Calculated properties

Q: What does optB88-vdW//rev-vdW-DF2 give for I loss from SiH$_{2}$I$_{2}$* to give SiH$_{2}$I* and I* on the Si-terminated (112) facet of tetragonal-phase MoSi$_{2}$ already carrying 14.5 F adatoms per nm² (in-plane cell area 1.24 nm²) (remark: the same calculation in rev-vdW-DF2 missed its lab check on clean surfaces' barriers; the surface itself rearranges; the layer rearranges into a higher form than its reference, and a lower one may exist; the layer has a lower arrangement that the search missed; may include a further rebuilding of the surface; only an estimate, as no saddle converged)?
A: The reverse activation barrier from the separately adsorbed products is 4.40 eV.

Q: What does r2SCAN give for vacancy-mediated Si diffusion in niobium monocarbide (space group Fm$\bar{3}$m, cubic) (substituting for Nb, as a complex with a vacant Nb site) (remark: this method missed its lab check)?
A: The activation energy of diffusion at a fixed vacancy concentration is 3.78 eV.

Q: What does binary-encounter-Bethe (BEB) theory on G0W0 levels//ωB97X-D3(BJ) give for gaseous ZnEt(OtBu) (name: (tert-butoxo)(ethyl)zinc) (remark: this method missed its lab check)?
A: The peak total electron-impact ionization cross section is 22.2 Å².

Task: estimate the r²SCAN on r²SCAN+rVV10 geometries result for reacted H2Se (split into HSe (on Hf) and H (on O)) on pristine ($\bar{1}$11) facet of m-HfO$_{2}$ (surface concentration Γ = 0.76 nm⁻²) (remark: other products may be lower).
Answer: shift of the vacuum level by the adsorbate (relative to the adsorbate-free surface) -0.03 eV